Computed values

crystal; case; method; remark; result
reaction Ir(EtCp)(CO)2* → Ir(EtCp)(CO)* + CO* on Ir(111) precovered with 1.9 (EtCp) per nm²; 1.61 nm² surface supercell; RPBE//rev-vdW-DF2; -; energy of the activated complex relative to the reactant in the gas phase 0.57 eV
AlH(CH3)2(a) → AlH(CH3)(a) + CH3(a) on Al-terminated Al3Ta(110) with 3.6 adsorbed N(CH3)2 per nm²; 1.4 nm² surface supercell; optB88-vdW//rev-vdW-DF2; "the same calculation in rev-vdW-DF2 missed its lab check on clean surfaces' barriers; the layer rearranges into a higher form than its reference, and a lower one may exist; any barrier to entering the layer is left out; only an estimate, as no saddle converged"; energy of the activated complex relative to the reactant in the gas phase -0.83 eV
the reaction CH3CH(CH3)OH* → CH3CH(CH2)OH* + H* on Ru(0001) precovered with 11.8 F per nm²; 1.02 nm² cell; RPBE//rev-vdW-DF2; "the barrier may be too high, as the path starts above the reactants' lowest state; any barrier to entering the layer is left out"; energy of the activated complex relative to the reactant in the gas phase 1.68 eV
elementary step Al(N(CH3)2)3* → Al(N(CH3)2)2* + N(CH3)2* on a PF3-precovered (3.7 nm⁻²) Al/Ni-terminated NiAl(110) slab; 1.64 nm² surface supercell; rev-vdW-DF2; this method missed its lab check on clean surfaces' barriers; "energy of the activated complex relative to the reactant in the gas phase -0.41 eV; change in apparent activation energy relative to the clean surface, both measured from the gas phase 1.47 eV"
HCOOH* dissociation to HCO* + OH* on Rh(211) with 1.7 acac/nm² preadsorbed; 1.78 nm² cell, acac: acetylacetonate; r²SCAN+rVV10//rev-vdW-DF2; "the same calculation in rev-vdW-DF2 missed its lab check on clean surfaces' barriers; any barrier to entering the layer is left out; the slab's lower magnetic state isn't used"; energy of the activated complex relative to the reactant in the gas phase -0.68 eV
the reaction NiCp(NO)* → Ni(cyclo[CCHCHCHCH])(NO)* + H* on Ni/Si-terminated NiSi(111) precovered with 5.2 Cl per nm²; 1.16 nm² cell; rev-vdW-DF2; "this method missed its lab check on clean surfaces' barriers; the barrier may be too high, as the path starts above the reactants' lowest state; the layer rearranges into a higher form than its reference, and a lower one may exist; the search may have missed a lower arrangement of the layer"; "energy of the activated complex relative to the reactant in the gas phase 0.63 eV; change in apparent activation energy relative to the clean surface, both measured from the gas phase 1.74 eV"
reaction Mo(CH2CHCH2)Cp(CO)2* → MoCp(CO)2* + CH2CHCH2* on Mo(321) precovered with 6.6 CO per nm²; 1.67 nm² surface supercell; rev-vdW-DF2; "this method missed its lab check on clean surfaces' barriers; the barrier may be far too high, as the path may not begin at the reactant's lowest pose; any barrier to entering the layer is left out; the saddle is mainly another motion than the bond's breaking"; energy of the activated complex relative to the reactant in the gas phase -3.07 eV
reaction MoF5* → MoF4* + F* on Si-terminated Mo3Si(110) precovered with 14.8 F per nm²; 1.35 nm² surface supercell; rev-vdW-DF2; "this method missed its lab check on clean surfaces' barriers; the layer has a lower arrangement that the search missed; the surface itself rearranges; the layer rearranges into a higher form than its reference, and a lower one may exist; may include a further rebuilding of the surface; only an estimate, as no saddle converged"; energy of the activated complex relative to the reactant in the gas phase 0.89 eV
the reaction SiI3OC(CH3)(CHC(CH3)(O))* → acac* + SiI3* on Co/Si-terminated CoSi2(110); acac: acetylacetonate; rev-vdW-DF2; "this method missed its lab check; a lower path, on which other bonds change too, may exist"; energy of the activated complex relative to the reactant in the gas phase -1.64 eV
the reaction TaI5* → TaI4* + I* on Si-terminated TaSi2(10-12) precovered with 7.9 Cl per nm²; 1.53 nm² cell; RPBE//rev-vdW-DF2; "the surface itself rearranges; counts from the reactant's rearranged layer; the top may be too high, as its layer is in a higher form than the reactant's; may include a further rebuilding of the surface; any barrier to entering the layer is left out; only an estimate, as no saddle converged"; energy of the activated complex relative to the reactant in the gas phase 1.40 eV
reaction ScCp2Cl* → ScCpCl* + (Cp)* on Al/Sc-terminated Al3Sc(111) precovered with 10.3 H per nm²; 2.03 nm² surface supercell; rev-vdW-DF2; "this method missed its lab check on clean surfaces' barriers; any barrier to entering the layer is left out; DFT didn't follow the whole path"; energy of the activated complex relative to the reactant in the gas phase -0.13 eV
reaction Ni(CH2CHCH2)(Cp)* → Ni(CH2CHCH2)* + (Cp)* on Si-terminated NiSi2(111) precovered with 5.2 I per nm²; 1.15 nm² surface supercell; optB88-vdW//rev-vdW-DF2; "the same calculation in rev-vdW-DF2 missed its lab check on clean surfaces' barriers; any barrier to entering the layer is left out; DFT didn't follow the whole path"; energy of the activated complex relative to the reactant in the gas phase -0.22 eV
reaction SiH2I2* → SiH2I* + I* on Si-terminated NbSi2(10-12) precovered with 5.2 I per nm²; 1.53 nm² surface supercell; optB88-vdW//rev-vdW-DF2; "the same calculation in rev-vdW-DF2 missed its lab check on clean surfaces' barriers; a lower path, on which other bonds change too, may exist"; energy of the activated complex relative to the reactant in the gas phase 0.36 eV
AlH(CH3)2(a) → AlH(CH3)(a) + CH3(a) on Al-terminated Al3Ti(110) with 3.6 adsorbed N(CH3)2 per nm²; 1.4 nm² surface supercell; RPBE//rev-vdW-DF2; "the saddle has no imaginary mode on a rigid slab; the layer rearranges into a higher form than its reference, and a lower one may exist; any barrier to entering the layer is left out"; energy of the activated complex relative to the reactant in the gas phase 0.09 eV
decomposition of MoF6* to MoF5* + F* over silicon-terminated tetragonal MoSi2(112) with preadsorbed molybdenum (19.4 atoms/nm²); 1.24 nm² surface supercell; RPBE//rev-vdW-DF2; further bonds break past the saddle; energy of the activated complex relative to the reactant in the gas phase -3.90 eV
reaction Co(iPr-amd)2* → Co(CH3CH(CH2)NC(CH3)NCH(CH3)CH3)(iPr-amd)* + H* on Co/Si-terminated CoSi(100) precovered with 10.2 H per nm²; 1.56 nm² cell, iPr-amd: N,N'-diisopropylacetamidinate; RPBE//rev-vdW-DF2; may be bound too weakly, as this method favours another spin; energy of the activated complex relative to the reactant in the gas phase 3.01 eV
cleavage of one H atom from adsorbed SiHCl3 to form SiCl3* and H* on the Sc/Si termination of ScSi(010) (axes chosen so that c < a < b); -; RPBE//rev-vdW-DF2; "the path may rise further; it probably has a faster way to split; only an estimate, as no saddle converged; a reactant or product has no intact minimum; further bonds break past the saddle"; energy of the activated complex relative to the reactant in the gas phase -1.76 eV
reaction Pt(CH3)3(Cp)* → Pt(CH2)(CH3)2(Cp)* + H* on Si-terminated PtSi(011) (axes b < a < c) precovered with 17.7 Pt per nm²; 1.58 nm² surface supercell; rev-vdW-DF2; "this method missed its lab check on clean surfaces' barriers; the barrier may be far too high, as the path may not begin at the reactant's lowest pose"; energy of the activated complex relative to the reactant in the gas phase -1.23 eV
AlI3(ads) → AlI2(ads) + I(ads) over I-precovered (4.9 per nm²) Al/Ir-terminated IrAl(110); 1.02 nm² surface supercell; optB88-vdW//rev-vdW-DF2; "the same calculation in rev-vdW-DF2 missed its lab check on clean surfaces' barriers; any barrier to entering the layer is left out"; energy of the activated complex relative to the reactant in the gas phase -0.52 eV
the reaction AlI3* → AlI2* + I* on Al/Co-terminated CoAl(110) precovered with 3.3 PF3 per nm²; 0.91 nm² cell; r²SCAN+rVV10//rev-vdW-DF2; "the same calculation in rev-vdW-DF2 missed its lab check on clean surfaces' barriers; the layer rearranges into a higher form than its reference, and a lower one may exist; the slab's lower magnetic state isn't used"; "energy of the activated complex relative to the reactant in the gas phase -2.46 eV; change in apparent activation energy relative to the clean surface, both measured from the gas phase 1.25 eV"
Al(CH3)3* dissociation into Al(CH3)2* and CH3* on Co(0001); -; optB88-vdW//rev-vdW-DF2; "the same calculation in rev-vdW-DF2 missed its lab check; it probably has a faster way to split; an earlier saddle may be higher; a reactant or product has no intact minimum; further bonds break past the saddle"; energy of the activated complex relative to the reactant in the gas phase -1.22 eV
the reaction Ru(dmbd)(CO)3* → Ru(dmbd)(CO)2* + CO* on Al-terminated RuAl(100) precovered with 14.9 Al per nm²; 1.61 nm² cell, dmbd: 2,3-dimethylbutadiene; rev-vdW-DF2; "this method missed its lab check on clean surfaces' barriers; the saddle has no imaginary mode on a rigid slab; the surface itself rearranges; the layer is metastable; the saddle is mainly another motion than the bond's breaking"; "energy of the activated complex relative to the reactant in the gas phase -1.32 eV; change in apparent activation energy relative to the clean surface, both measured from the gas phase -0.76 eV"
the reaction SiH3Cl* → SiH3* + Cl* on Si-terminated MnP-type RhSi(011) (axes b < a < c) precovered with 10.1 F per nm²; 1.58 nm² cell; optB88-vdW//rev-vdW-DF2; "the same calculation in rev-vdW-DF2 missed its lab check on clean surfaces' barriers; the layer has a lower arrangement that the search missed; the barrier may be too high, as the path starts above the reactants' lowest state; the surface itself rearranges; counts from the reactant's rearranged layer; the top may be too high, as its layer is in a higher form than the reactant's; may include a further rebuilding of the surface; a lower path, on which other bonds change too, may exist; DFT didn't follow the whole path"; energy of the activated complex relative to the reactant in the gas phase 2.77 eV
reaction Al(CH3)2Cl* → Al(CH3)2* + Cl* on Al-terminated γ-TiAl(110) precovered with 17.5 Al per nm²; 1.37 nm² surface supercell; rev-vdW-DF2; this method missed its lab check on clean surfaces' barriers; "energy of the activated complex relative to the reactant in the gas phase -0.79 eV; change in apparent activation energy relative to the clean surface, both measured from the gas phase 0.31 eV"
the reaction Si3H8* → SiH3SiH2SiH2* + H* on Si-terminated C54-TiSi2(111) precovered with 4.4 CH3CH(CH3)O per nm²; 1.36 nm² cell; rev-vdW-DF2; "this method missed its lab check on clean surfaces' barriers; the layer has a lower arrangement that the search missed; the saddle has no imaginary mode on a rigid slab; the surface itself rearranges; counts from the reactant's rearranged layer; the top may be too high, as its layer is in a higher form than the reactant's; the search may have missed a lower arrangement of the layer; the barrier may be too low, as DFT didn't follow the whole path"; energy of the activated complex relative to the reactant in the gas phase 1.67 eV
the reaction SiH2I2* → SiH2I* + I* on Ni-terminated δ-Ni2Si(100) (axes b < a < c) precovered with 22.9 Ni per nm²; 1.05 nm² cell; optB88-vdW//rev-vdW-DF2; "the same calculation in rev-vdW-DF2 missed its lab check on clean surfaces' barriers; the saddle is mainly another motion than the bond's breaking; further bonds break past the saddle"; energy of the activated complex relative to the reactant in the gas phase -1.53 eV
reaction WOF4* → WF4* + O* on Si-terminated tetragonal WSi2(112) precovered with 3.2 N(CH3)2 per nm²; 1.24 nm² surface supercell; r²SCAN+rVV10//rev-vdW-DF2; "the same calculation in rev-vdW-DF2 missed its lab check on clean surfaces' barriers; the barrier may be too high, as the path starts above the reactants' lowest state; the surface itself rearranges; a lower path, on which other bonds change too, may exist; any barrier to entering the layer is left out; only an estimate, as no saddle converged; further bonds break past the saddle"; energy of the activated complex relative to the reactant in the gas phase -0.16 eV
bond scission step RhCl3* → RhCl2* + Cl* on the Al/Rh-terminated (110) facet of RhAl at an initial coverage of 11.9 H* per nm²; 1.01 nm² surface supercell; rev-vdW-DF2; "this method missed its lab check on clean surfaces' barriers; any barrier to entering the layer is left out"; energy of the activated complex relative to the reactant in the gas phase -4.03 eV